Calculated properties

intermetallic HfTiZn₂ [Fm3̄m, cubic], point defect V(Zn)⁰, 32-atom simulation cell by r2SCAN+SOC -> DOS near EF (about ±0.4 eV) 0.684 states/eV per atom
intermetallic MgYPd₂ [P4/mmm, tetragonal] by r2SCAN+D3(BJ) -> DOS near EF (about ±0.2 eV) 0.366 states/eV per atom, mean Fermi speed 7.244 10⁵ m/s